## Ge-Ge bond cleavage in Ge(GeH3)F2-GeH3 (a cluster model of germanium) by HF2⁻ in aqueous solution, 1 M etchant, 3 more waters treated explicitly, associative channel
r²SCAN-D4/SMD//B3LYP-D4 results
remark: this method missed its lab check; the vibrations don't confirm a saddle; B3LYP-D4 and ωB97M-V disagree, so the saddle may be misplaced; ωB97M-V's barriers for Ge and SiGe are far above those from measured etch rates
effective activation Gibbs energy at 25 °C (maximum rise above the lowest preceding minimum, reactants included): 125.6 kJ mol⁻¹
log10 k (Eyring, per bond, k in s⁻¹, 25 °C, 1 M etchant): -9.2

## reaction of H3O⁺(aq) with the SiO2 model cluster Si(OSiH3)3-OSiH3 that hydrolyzes the Si–O bond, extra explicit waters: 3, etchant: 1 M, mechanism: associative, path: alternative to the lowest found
ωB97M-V/C-PCM//B3LYP-D4 results
remark: this method missed its lab check; probably too high, as the hydronium must stay beside the bond
effective activation Gibbs energy at 25 °C (maximum rise above the lowest preceding minimum, reactants included): 100.5 kJ mol⁻¹

## the aqueous cleavage of the Sc-O bond of ScF2(H2O)-OSc(OH)2(H2O) (a cluster model of Sc2O3) by F⁻, 3 further explicit waters, etchant at 1 mol/L, a path on which the metal first binds the new group
PBE0-D3(BJ)/SMD//B3LYP-D4 results
remark: this method missed its lab check; the metal has fewer neighbors than in many solids, so may react far more easily than its film; the metal may hold too few waters; ωB97M-V's barriers on metals are below measured ones; forms with a further bridge, which can be much lower, were left out
effective activation Gibbs energy at 25 °C (maximum rise above the lowest preceding minimum, reactants included): 46.1 kJ mol⁻¹
log10 k (Eyring, per bond, k in s⁻¹, 25 °C, 1 M etchant): 4.7

## reaction of HF with SiH(GeH3)(SiH3)–GeH3 (model compound for SiGe) that cleaves the Si–Ge linkage in aqueous solution, extra explicit waters: 3, etchant: 1 M, mechanism: associative, path: alternative to the lowest found
LC-ωPBE-D3(BJ)/SMD//B3LYP-D4 results
remark: this method missed its lab check; ωB97M-V's barriers for Ge and SiGe are far above those from measured etch rates
effective activation Gibbs energy at 25 °C (maximum rise above the lowest preceding minimum, reactants included): 119.9 kJ mol⁻¹

## H2O2-induced oxidation in water of the Ga–As linkage in a Ga(OH)2(H2O)–AsH2 cluster representing GaAs, explicit solvation by 3 extra H2O, etchant conc. 1 M, nonconcerted oxidation, alternate mechanism to the lowest found
ωB97M-V/SMD//B3LYP-D4 results
remark: this method missed its lab check; probably too high, as this functional overestimates saddles with a long O-O bond; the metal has fewer neighbors than in many solids, so may react far more easily than its film; the metal may hold too few waters; ωB97M-V's barriers on metals are below measured ones
effective activation Gibbs energy at 25 °C (maximum rise above the lowest preceding minimum, reactants included): 117.1 kJ mol⁻¹

## Si-Si bond cleavage in Si(SiH3)(OH)2-SiH3 (a cluster model of silicon) by NH3 in aqueous solution, 1 M etchant, 3 more waters treated explicitly, associative channel
ωB97M-V/SMD//B3LYP-D4 results
remark: this method missed its lab check
effective activation Gibbs energy at 25 °C (maximum rise above the lowest preceding minimum, reactants included): 89.8 kJ mol⁻¹
log10 k (Eyring, per bond, k in s⁻¹, 25 °C, 1 M etchant): -2.9
common logarithm of the per-bond second-order rate constant k2 in L mol⁻¹ s⁻¹ (Eyring theory, 25 °C, infinite dilution): -2.9

## acetic acid-induced Si–O scission in Si(OH)3-OSiH3 (a cluster mimicking SiO2) in aqueous medium, 1 M etchant, 3 more waters treated explicitly, associative channel
LC-ωPBE-D3(BJ)/SMD//B3LYP-D4 results
remark: this method missed its lab check
effective activation Gibbs energy at 25 °C (maximum rise above the lowest preceding minimum, reactants included): 80.1 kJ mol⁻¹
log10 k (Eyring, per bond, k in s⁻¹, 25 °C, 1 M etchant): -1.2

## aqueous cleavage of the Si-B bond of Si(OH)3-BH3⁻ (a cluster model of boron-doped silicon) by HF2⁻, adduct-free direct pathway, 1 M etchant, 3 added explicit waters
r²SCAN-D4/SMD//B3LYP-D4 results
remark: this method missed its lab check; continuum solvation is poor at so high a charge
effective activation Gibbs energy at 25 °C (maximum rise above the lowest preceding minimum, reactants included): 79.3 kJ mol⁻¹
log10 k (Eyring, per bond, k in s⁻¹, 25 °C, 1 M etchant): -1.1

## neutral Si–O bond hydrolysis in Si(OH)3–OSiH3 (SiO2 cluster model) in water, 2 additional explicit water molecules, pure water, associative mechanism
DLPNO-CCSD(T)/CBS//B3LYP-D4 plus ωB97M-V/SMD solvation results
remark: this method missed its lab check
effective activation Gibbs energy at 25 °C (maximum rise above the lowest preceding minimum, reactants included): 107.0 kJ mol⁻¹
log₁₀(k_TST/s⁻¹) per bond (pure H₂O, 25 °C): -6.0

## rupture of the Si–N linkage upon H2F3⁻ attack on Si(NH2)3–NHSiH3 (a molecular model of silicon nitride) in aqueous media, extra explicit waters: 3, etchant: 1 M, mechanism: associative, path: alternative to the lowest found
r²SCAN-D4/SMD//B3LYP-D4 results
remark: this method missed its lab check; ωB97M-V's Si-N barriers are far below those from measured etch rates
effective activation Gibbs energy at 25 °C (maximum rise above the lowest preceding minimum, reactants included): 47.7 kJ mol⁻¹

## the aqueous cleavage of the Si-Ge bond of Si(GeH3)(OH)2-GeH3 (a cluster model of SiGe) by H3PO4, 3 further explicit waters, etchant at 1 mol/L, associative path
r²SCAN-D4/SMD//B3LYP-D4 results
remark: this method missed its lab check; ωB97M-V's barriers for Ge and SiGe are far above those from measured etch rates
effective activation Gibbs energy at 25 °C (maximum rise above the lowest preceding minimum, reactants included): 71.7 kJ mol⁻¹
log10 k (Eyring, per bond, k in s⁻¹, 25 °C, 1 M etchant): 0.2

## Si–Br bond scission in SiH3-Br by F⁻(aq), 1 M etchant, 3 more waters treated explicitly, associative channel
PBE0-D3(BJ)/SMD//B3LYP-D4 results
remark: this method missed its lab check; rough, as its top isn't a saddle
effective activation Gibbs energy at 25 °C (maximum rise above the lowest preceding minimum, reactants included): 30.7 kJ mol⁻¹
log10 k (Eyring, per bond, k in s⁻¹, 25 °C, 1 M etchant): 7.4

## aqueous-phase oxidation by H2O2 of the Si-H bond in silicon modeled as a Si(SiH3)F2-H cluster, stepwise oxidation mechanism, 3 additional explicit waters, etchant concentration 1 mol/L
ωB97M-V/C-PCM//B3LYP-D4 results
remark: this method missed its lab check; probably too high, as this functional overestimates saddles with a long O-O bond
effective activation Gibbs energy at 25 °C (maximum rise above the lowest preceding minimum, reactants included): 104.0 kJ mol⁻¹
log10 k (Eyring, per bond, k in s⁻¹, 25 °C, 1 M etchant): -5.4

## aqueous-phase scission of the Si-O linkage by H2SO4 in the Si(CH3)3-OSiH3 cluster representing a low-κ SiCOH dielectric, reactants plus 3 explicit H2O, preformed etchant complex conc. 1 M, direct non-adduct route
ωB97M-V/C-PCM//B3LYP-D4 results
remark: this method missed its lab check
effective activation Gibbs energy at 25 °C (maximum rise above the lowest preceding minimum, reactants included): 85.3 kJ mol⁻¹
log10 of the Eyring rate constant per bond (s⁻¹) at 25 °C and 1 M preassociated etchant: -2.1

## reaction of the HF2⁻ ion with Ge(SiH3)2(OH)-H (a cluster model of SiGe) in water that breaks the Ge-H bond, adduct-free direct pathway, 1 M etchant, 3 added explicit waters
ωB97M-V/SMD//B3LYP-D4 results
remark: this method missed its lab check; ωB97M-V's barriers for Ge and SiGe are far above those from measured etch rates
effective activation Gibbs energy at 25 °C (maximum rise above the lowest preceding minimum, reactants included): 109.3 kJ mol⁻¹
log10 k (Eyring, per bond, k in s⁻¹, 25 °C, 1 M etchant): -6.4
common logarithm of the per-bond second-order rate constant k2 in L mol⁻¹ s⁻¹ (Eyring theory, 25 °C, infinite dilution): -6.4

## silicon nitride Si-N scission by HF2⁻ with NH4⁺ (aqueous, cluster model Si(NH2)3-NHSiH3), reactants plus 3 explicit H2O, preformed etchant complex conc. 1 M, associative mechanism
LC-ωPBE-D3(BJ)/SMD//B3LYP-D4 results
remark: this method missed its lab check; probably overstates the barrier, as another protonated group would leave first; ωB97M-V's Si-N barriers are far below those from measured etch rates
largest free energy barrier at 25 °C measured from the reactants or any preceding on- or off-pathway minimum: 43.6 kJ mol⁻¹
log10 of the Eyring rate constant per bond (s⁻¹) at 25 °C and 1 M preassociated etchant: 5.2

## reaction of HCl with Si(OH)2F–OSiH3 (model compound for SiO2) that cleaves the Si–O linkage in aqueous solution, microsolvated by 3 additional H2O, c(preassociated etchant) = 1 mol/L, competing associative path, not the lowest path found
LC-ωPBE-D3(BJ)/SMD//B3LYP-D4 results
remark: this method missed its lab check
effective activation Gibbs energy at 25 °C (maximum rise above the lowest preceding minimum, reactants included): 92.2 kJ mol⁻¹

## HF-mediated Si–N bond cleavage in the Si(NH2)(OH)2-N(SiH3)2 cluster model of SiN_x in water, extra explicit waters: 3, etchant: 1 M, mechanism: associative, path: alternative to the lowest found
r²SCAN-D4/SMD//B3LYP-D4 results
remark: this method missed its lab check; ωB97M-V's Si-N barriers are far below those from measured etch rates
effective activation Gibbs energy at 25 °C (maximum rise above the lowest preceding minimum, reactants included): 65.2 kJ mol⁻¹

## F⁻-promoted hydrolytic cleavage of the Si–N bond of Si(NH2)3-NHSiH3 (a cluster representing silicon nitride) in water, 1 M etchant, 3 more waters treated explicitly, associative channel
LC-ωPBE-D3(BJ)/SMD//B3LYP-D4 results
remark: this method missed its lab check; ωB97M-V's Si-N barriers are far below those from measured etch rates
effective activation Gibbs energy at 25 °C (maximum rise above the lowest preceding minimum, reactants included): 82.3 kJ mol⁻¹
log10 k (Eyring, per bond, k in s⁻¹, 25 °C, 1 M etchant): -1.6

## aqueous cleavage of the Hf-O bond of Hf(OH)3-OZr(OH)3 (a cluster model of doped or mixed HfO2) by HF with H3O⁺, 3 further explicit waters, etchant at 1 mol/L, its parts already together, a second alternative to the lowest path found, a path on which the metal first binds the new group
ωB97M-V/SMD//B3LYP-D4 results
remark: this method missed its lab check; the metal has fewer neighbors than in many solids, so may react far more easily than its film; the metal may hold too few waters; ωB97M-V's barriers on metals are below measured ones; forms with a further bridge, which can be much lower, were left out
effective activation Gibbs energy at 25 °C (maximum rise above the lowest preceding minimum, reactants included): 82.2 kJ mol⁻¹

## HF2⁻ attack on cluster-modeled low-k organosilicate (Si(OSiH3)(OH)2-CH3) in water with Si-C bond rupture, 1 M etchant, 3 more waters treated explicitly, associative channel
LC-ωPBE-D3(BJ)/SMD//B3LYP-D4 results
remark: this method missed its lab check
effective activation Gibbs energy at 25 °C (maximum rise above the lowest preceding minimum, reactants included): 159.6 kJ mol⁻¹
log10 k (Eyring, per bond, k in s⁻¹, 25 °C, 1 M etchant): -15.2

## aqueous Si(OSiH3)2(OH)-OSiH3 + H3PO4 + H3O⁺ reaction (Si–O cleavage, SiO2 cluster model), reactants plus 3 explicit H2O, preformed etchant complex conc. 1 M, associative mechanism
PBE0-D3(BJ)/SMD//B3LYP-D4 results
remark: this method missed its lab check
effective activation Gibbs energy at 25 °C (maximum rise above the lowest preceding minimum, reactants included): 68.6 kJ mol⁻¹
log10 of the Eyring rate constant per bond (s⁻¹) at 25 °C and 1 M preassociated etchant: 0.8

## germanium–chlorine bond scission in Ge(OH)3-Cl on reaction with HF2⁻ under aqueous conditions, 1 M etchant, 3 more waters treated explicitly, associative channel
LC-ωPBE-D3(BJ)/SMD//B3LYP-D4 results
remark: this method missed its lab check
effective activation Gibbs energy at 25 °C (maximum rise above the lowest preceding minimum, reactants included): 26.7 kJ mol⁻¹
log10 k (Eyring, per bond, k in s⁻¹, 25 °C, 1 M etchant): 8.1

## aqueous Si-Si bond oxidation by H2O2 with added HF in the Si(OH)3-SiH3 cluster used to model silicon, nonconcerted oxidation, 3 additional explicit H₂O, 1 M preformed etchant complex
PBE0-D3(BJ)/SMD//B3LYP-D4 results
remark: this method missed its lab check
effective activation Gibbs energy at 25 °C (maximum rise above the lowest preceding minimum, reactants included): 79.5 kJ mol⁻¹
log10 of the Eyring rate constant per bond (s⁻¹) at 25 °C and 1 M preassociated etchant: -1.1